Computed values

Calculations on a 2D slab of molybdenum ditelluride (MoTe₂) (in-plane ε_xx = ε_yy = +1%) with HSE06 yield a calculated direct band gap of 1.702 eV.